First-principles data

* trigonal YGaN₂ (P3m1): PBE mean electron effective mass 0.16 electron masses
* monoclinic ordered GaP₀.₅As₀.₅ (Cm), +1.6% uniaxial strain along [001]: GLLB-SC mean electron effective mass 0.17 electron masses
* WMo3S6Se2 (Cm): r2SCAN+D3(BJ) (remark: doubtful) mean electron effective mass 0.59 electron masses
* α-BeCl2 (Ibam), -1% biaxial strain in the (100) plane: LDA mean electron effective mass 0.37 electron masses